Computed values

- Al(CH3)2 adsorbed on Al/Ni-terminated NiAl(110) precovered with 1.2 iPr-amd per nm², 1.64 nm² cell, iPr-amd: N,N'-diisopropylacetamidinate: rev-vdW-DF2 d_min(Al–Ni), adsorbate Al to surface Ni 2.53 angstrom, shortest Al(adsorbate)–Al(surface) bond length 2.90 angstrom, d(Al–C) in the adsorbate 2.00 angstrom, d(C–H) in the adsorbate 1.10 angstrom